crystal & symmetry & case & theory & remark & volume per atom [A^3/atom] \\
\hline
PbCd$_{2}$SeTe$_{2}$ & Cm, #8 & +1.5% uniaxial strain along [010] & PET-OMAD-S (machine-learned potential) & - & 35.5 \\
Ti$_{3}$NbIn$_{2}$ & P4/mmm, #123 & at 10 GPa & HSE06 & - & 17.2 \\
Ni3TeO6-type ScSbMn$_{2}$O$_{6}$ & - & - & PBEsol & not the ground state & 11.5 \\
KNa$_{2}$Au$_{3}$SbP & R3m, #160 & -0.8% biaxial strain in the (0001) plane & r2SCAN & - & 24.8 \\